Q: What does hybrid DFT (HSE06) give for orthorhombic W₃Mo in Ama2, #40 (remark: doubtful: it includes the strain energy of another functional's geometry)?
A: The E_f is 0.13 eV per atom.

Task: estimate the hybrid DFT (HSE06) result for monoclinic Zn₂Sn₂PAs₃ in C2, #5.
Answer: largest normal-mode wavenumber at the simulation cell's Brillouin-zone center 330.6 cm^-1